Formula  Symmetry  Case  Theory  Remark  Result
Ag<sub>8</sub>Cr  #139  -  r2SCAN meta-GGA  -  density of states within about 0.2 eV of the Fermi level 0.271 states/eV per atom; spin polarisation near the Fermi level -11.50 %; largest spin moment on one atom 4.126 μB
PdSr<sub>2</sub>Ba  #63  -  HSE06 hybrid DFT  -  density of states within about 0.2 eV of the Fermi level 0.490 states/eV per atom
tetragonal GeP  I4mm  -  HISS  -  density of states within about 0.2 eV of the Fermi level 0.169 states/eV per atom; mean Fermi velocity 17.66 10⁵ m/s
U<sub>2</sub>SbN<sub>2</sub> (100) surface  #139  d<sub>slab</sub> = 3.8 Å  DFT (PBEsol)  -  density of states within about 0.2 eV of the Fermi level 1.629 states/eV per atom; spin polarisation near the Fermi level 92.95 %; largest spin moment on one atom 1.075 μB
Al<sub>4</sub>RhIr<sub>3</sub> (100) surface  #139  d<sub>slab</sub> = 8.4 Å  HSE12  -  density of states within about 0.2 eV of the Fermi level 0.325 states/eV per atom
Ga<sub>2</sub>In<sub>2</sub>Mg (100) surface  #127  d<sub>slab</sub> = 3.6 Å  BEEF-vdW  -  density of states within about 0.2 eV of the Fermi level 0.536 states/eV per atom
Al<sub>3</sub>Rh<sub>2</sub>Nb (110) surface  #123  d<sub>slab</sub> = 10.4 Å  HSE06 hybrid DFT  -  density of states within about 0.2 eV of the Fermi level 0.446 states/eV per atom
GaNb (001) surface  #141  d<sub>slab</sub> = 14.8 Å  HSE06 hybrid DFT  -  density of states within about 0.2 eV of the Fermi level 0.518 states/eV per atom
Pd2Au6Al  -  (100) film, about 14 Å thick (on the ordered crystal's own axes), with Cu for the outermost Au  HSE06 hybrid DFT  -  density of states within about 0.2 eV of the Fermi level 0.259 states/eV per atom
Sc<sub>2</sub>YTe<sub>4</sub>  -  (001) thin film, film thickness ~13 Å, plane indexed on the ordered lattice, S replacing the outermost Te atoms  r2SCAN meta-GGA  -  density of states within about 0.2 eV of the Fermi level 0.585 states/eV per atom
Co2CuAl3  P4/mmm  (101) surface, 10.8 Å film  DFT (PBEsol)  -  density of states within about 0.2 eV of the Fermi level 0.615 states/eV per atom
AuGa  -  (10-10) film, about 10 Å thick  BEEF-vdW  -  density of states within about 0.2 eV of the Fermi level 0.437 states/eV per atom
Ni<sub>2</sub>CoMn (100) surface  #139  d<sub>slab</sub> = 6.9 Å  HSE06 hybrid DFT  -  density of states within about 0.2 eV of the Fermi level 0.232 states/eV per atom; spin polarisation near the Fermi level -15.80 %; largest spin moment on one atom 4.154 μB
Cu<sub>4</sub>ScY<sub>5</sub> (110) surface  #123  d<sub>slab</sub> = 9.7 Å  r2SCAN meta-GGA  -  density of states within about 0.2 eV of the Fermi level 1.040 states/eV per atom
AlCrZrC (11-20) surface  #187  d<sub>slab</sub> = 7.7 Å  r2SCAN meta-GGA  -  density of states within about 0.2 eV of the Fermi level 0.509 states/eV per atom; spin polarisation near the Fermi level 8.92 %; largest spin moment on one atom 2.561 μB
AlCo<sub>3</sub>Hf<sub>2</sub> (10-10) surface  #194  d<sub>slab</sub> = 4.3 Å  HSE06 hybrid DFT  doubtful: the cells may be in different spin or electronic states, so their differences needn't come from the stated change  density of states within about 0.2 eV of the Fermi level 0.517 states/eV per atom